## splitting of adsorbed SiH₃Cl into adsorbed SiH₃ and one chlorine adatom on the silicon-terminated (10-11) plane of hexagonal MoSi₂
rev-vdW-DF2 results
remark: the saddle is mainly another motion than the bond's breaking; further bonds break past the saddle
d_TS(Si-Cl), breaking bond: 2.08 Å
rigid-slab imaginary frequency at the first-order saddle point, given as a positive number: 74 cm⁻¹
net charge on the adsorbate at the saddle point (Bader partitioning): -0.04 e
ZPVE correction to the forward barrier height: -0.02 eV